1. KNa2GdI6 [R3]: r2SCAN+U, at the ground state's structure estimated energy separation from the Ce³⁺ 5d state to the conduction band minimum 0.71 eV
2. Y3InO6 [R-3]: r2SCAN+U, at the ground state's structure estimated energy separation from the Ce³⁺ 5d state to the conduction band minimum -0.40 eV
3. B1 Ge1 La1 O5 [P3121]: r2SCAN+U, at the ground state's structure estimated energy separation from the Ce³⁺ 5d state to the conduction band minimum -0.05 eV
4. colquiriite-type LiSrAlF6: r2SCAN+U, at the ground state's structure estimated energy separation from the Ce³⁺ 5d state to the conduction band minimum 2.29 eV
5. Ba2 La1 O6 Sb1 [R-3]: r2SCAN+U, at the ground state's structure estimated energy separation from the Ce³⁺ 5d state to the conduction band minimum 0.09 eV
6. O3 Y2 [R-3]: PBEsol, at the ground state's structure estimated energy separation from the Ce³⁺ 5d state to the conduction band minimum 0.14 eV
7. M'-GdTaO4: PBEsol, at the ground state's structure estimated energy separation from the Ce³⁺ 5d state to the conduction band minimum 0.17 eV
8. Ca1 Gd1 O12 P3 Th1 [P1]: r2SCAN+U, at the ground state's structure estimated energy separation from the Ce³⁺ 5d state to the conduction band minimum 0.04 eV
9. Al1 O3 Y1 [P63cm]: PBEsol, at the ground state's structure estimated energy separation from the Ce³⁺ 5d state to the conduction band minimum -0.26 eV
10. Gd4 O7 Se3 Si2 [I41/amd]: PBEsol, at the ground state's structure estimated energy separation from the Ce³⁺ 5d state to the conduction band minimum 0.51 eV
11. Gd3Ga5O12 [Ia-3d]: PBEsol, at the ground state's structure estimated energy separation from the Ce³⁺ 5d state to the conduction band minimum -0.41 eV
12. O8 Sr6 Zr1 [Fm-3m]: r2SCAN+U, at the ground state's structure estimated energy separation from the Ce³⁺ 5d state to the conduction band minimum 0.67 eV
13. Hf1 O8 Sr6 [Fm-3m]: r2SCAN+U, at the ground state's structure estimated energy separation from the Ce³⁺ 5d state to the conduction band minimum 0.51 eV
14. La1 O6 Sb1 Sr2 [P21/c]: r2SCAN+U, at the ground state's structure estimated energy separation from the Ce³⁺ 5d state to the conduction band minimum 0.04 eV
15. BaBPO5 [P3221]: r2SCAN+U, at the ground state's structure estimated energy separation from the Ce³⁺ 5d state to the conduction band minimum 2.32 eV